DFT results

## Zr₂Rh₂BiSb [P4̄m2, #115]
SCAN results
remark: doubtful: it includes the strain energy of another functional's geometry
energy of mixing from ZrRhSb and ZrRhBi in the F-43m structure: 1.738 meV/atom